Calculated properties

At the optB86b-vdW level, GaMnSn [#139] (spins alternating (100) planes) shows a near-Fermi-level density of states (DOS, window half-width ≈ 0.4 eV) of 0.664 states/eV per atom and a maximum local spin moment of 2.648 Bohr magnetons.

At the WC level, Ag2P2S7 [C2/m] shows a near-Fermi-level density of states (DOS, window half-width ≈ 0.4 eV) of 0.605 states/eV per atom.

At the DFT (PBEsol) level, Cu4LiMn7 [#25] (remark: doubtful) shows a near-Fermi-level density of states (DOS, window half-width ≈ 0.4 eV) of 1.055 states/eV per atom, a spin polarization near EF of 7.45 % and a maximum local spin moment of 2.252 Bohr magnetons.

According to DFT (PBEsol), HgPbSe4Sn2 [#10] has a near-Fermi-level density of states (DOS, window half-width ≈ 0.4 eV) of 0.303 states/eV per atom.

At the hybrid DFT (HSE06) level, Co3Cu2Nb4Ni3 [#6] (+0.8% biaxial strain in the (001) plane) (remark: doubtful: this method may have relaxed the cell to another structure than the given one) shows a near-Fermi-level density of states (DOS, window half-width ≈ 0.4 eV) of 0.785 states/eV per atom.

At the MS-B86bl level, Al7Fe2NiRu4 [#12] shows a near-Fermi-level density of states (DOS, window half-width ≈ 0.4 eV) of 0.428 states/eV per atom, a spin polarization near EF of -44.33 % and a maximum local spin moment of 1.552 Bohr magnetons.

According to DFT (PBEsol), Fe5MnPt6 [#65] (remark: not the ground state) has a near-Fermi-level density of states (DOS, window half-width ≈ 0.4 eV) of 0.856 states/eV per atom, a spin polarization near EF of -14.06 %, a G_VRH of 102.9 GPa, a Young's modulus (Voigt–Reuss–Hill average) of 267.0 GPa, a maximum local spin moment of 3.450 Bohr magnetons and a Poisson's ratio (Voigt–Reuss–Hill average) of 0.298.

According to DFT (r2SCAN), TaTiW2 [P4/mmm] has a near-Fermi-level density of states (DOS, window half-width ≈ 0.4 eV) of 1.149 states/eV per atom and an energy relative to the Fm-3m ordering of 14.14 meV/atom.

According to DFT (PBEsol), MgNiO2 [#123] has a near-Fermi-level density of states (DOS, window half-width ≈ 0.4 eV) of 0.439 states/eV per atom, a spin polarization near EF of -6.67 % and a maximum local spin moment of 0.209 Bohr magnetons.

According to rMS-RPBEl, CGe6Si5 [#6] (at 1.5 GPa) has a near-Fermi-level density of states (DOS, window half-width ≈ 0.4 eV) of 0.057 states/eV per atom.

According to r²SCAN+rVV10, HfVSe3Te [Pm] (on the lattice of HfTaSe3Te) has a near-Fermi-level density of states (DOS, window half-width ≈ 0.4 eV) of 0.409 states/eV per atom, a spin polarization near EF of 63.72 % and a maximum local spin moment of 1.661 Bohr magnetons.

According to hybrid DFT (HSE06), FePb4 [P4/mcc] (on the lattice of FeSn4) has a near-Fermi-level density of states (DOS, window half-width ≈ 0.4 eV) of 0.295 states/eV per atom, a spin polarization near EF of 1.91 % and a maximum local spin moment of 2.888 Bohr magnetons.

At the AM05 level, In2Pt [I4/mcm] shows a near-Fermi-level density of states (DOS, window half-width ≈ 0.4 eV) of 0.404 states/eV per atom.

According to hybrid DFT (HSE06), ordered Sr0.25Ca1.75Ni [#1] (+4.5% biaxial strain in the (100) plane) has a near-Fermi-level density of states (DOS, window half-width ≈ 0.4 eV) of 0.583 states/eV per atom, a strain energy of 14.53 meV/atom and an average of the two in-plane principal stresses (tension taken as positive) of 1.516 GPa.

According to DFT-LDA, Ag2F4Li [#227] has a near-Fermi-level density of states (DOS, window half-width ≈ 0.4 eV) of 1.391 states/eV per atom.

At the hybrid DFT (HSE06) level, Ag3Te6BrCl2 [P1] (at 1.5 GPa) (remark: doubtful: the average over energy may be far from the value at the Fermi level itself, and can even change the other way) shows a near-Fermi-level density of states (DOS, window half-width ≈ 0.4 eV) of 0.190 states/eV per atom.

At the SCAN level, As3La5 [#193] shows a near-Fermi-level density of states (DOS, window half-width ≈ 0.4 eV) of 0.905 states/eV per atom.

According to DFT (r2SCAN), HfNb2S8Ta [#12] (+2% biaxial strain in the (100) plane) has a near-Fermi-level density of states (DOS, window half-width ≈ 0.4 eV) of 0.399 states/eV per atom.

According to SCAN, ordered Ge1.75Si0.25C [#156] has a near-Fermi-level density of states (DOS, window half-width ≈ 0.4 eV) of 0.167 states/eV per atom.

According to EV93, Nb2PdTa8 [#12] has a near-Fermi-level density of states (DOS, window half-width ≈ 0.4 eV) of 0.966 states/eV per atom.

According to DFT (r2SCAN), ordered MnGaAl0.5In0.5 [#25] (Pmm2 order with 100% unlike pairs) has a near-Fermi-level density of states (DOS, window half-width ≈ 0.4 eV) of 0.478 states/eV per atom, a spin polarization near EF of -21.98 % and a maximum local spin moment of 2.777 Bohr magnetons.

At the PBEsol+D3(BJ) level, Hg3Se4Sn3Te2 [#12] shows a near-Fermi-level density of states (DOS, window half-width ≈ 0.4 eV) of 0.304 states/eV per atom.

According to DFT (PBEsol), Mo2W2PdPt7 [Pmm2] (+1.5% biaxial strain in the (001) plane) has a near-Fermi-level density of states (DOS, window half-width ≈ 0.4 eV) of 0.567 states/eV per atom, a strain energy of 12.33 meV/atom and an average of the two in-plane principal stresses (tension taken as positive) of 8.697 GPa.

At the SCAN+rVV10 level, BiSbTl2 [#216] shows a near-Fermi-level density of states (DOS, window half-width ≈ 0.4 eV) of 0.211 states/eV per atom.